{"formula": "β-ZrF4(100) decorated with a single ZrF4 unit", "case": "reaction Zr* + F* + Htfac(g) → Zr(tfac)* + HF(g) (tfac = trifluoroacetylacetonate) at the added Zr atom (originally bonded to 6 F), 1.54 nm² cell", "xc": "RPBE//r2SCAN+rVV10", "remark": "not checked against measurements", "reaction energy of the ligand uptake step [eV]": 0.14}
{"formula": "α-AlF3 (11-20)", "case": "reaction Al* + F* + Zn(C2H5)2(g) → Al(C2H5)* + ZnF(C2H5)(g) at a top Al atom (originally bonded to 5 F), 1.39 nm² cell", "xc": "HSE06-D3(BJ)//r2SCAN+rVV10", "remark": "not checked against measurements", "reaction energy of the ligand uptake step [eV]": 0.52}
{"formula": "fluorine-terminated m-HfO2(-111) with a F surface density of 18.3 nm⁻²", "case": "reaction Hf* + F* + HCOOH(g) → Hf(HCOO)* + HF(g) at a top Hf atom (originally bonded to 6 F; already out on the surface, 6.3 Å from its lattice site), in a rebuilt form of the surface, 1.31 nm² cell", "xc": "r2SCAN+rVV10", "remark": "not checked against measurements; includes a rearrangement of the surface; the surface has many rebuilt forms, and lower ones may exist; the surface is metastable, as it has a lower form", "reaction energy of the ligand uptake step [eV]": -0.46}
{"formula": "GaF3(01-12) surface with one added formula unit of GaF3", "case": "reaction Ga(C2H5)2* + F* + C2H6(g) → Ga(C2H5)3* + HF(g) at the added Ga atom (originally bonded to 6 F), 2.01 nm² cell", "xc": "HSE06-D3(BJ)//r2SCAN+rVV10", "remark": "not checked against measurements; a state may be metastable", "reaction energy of the ligand uptake step [eV]": 1.75}
{"formula": "clean a-Al2O3", "case": "reaction AlCl3* + CO(g) → AlCl3(CO)* at a top Al atom (originally bonded to 3 O), 1.11 nm² cell", "xc": "RPBE//r2SCAN+rVV10", "remark": "not checked against measurements; a state may be metastable; one patch of a glass that a learned potential made", "reaction energy of the ligand uptake step [eV]": 0.16}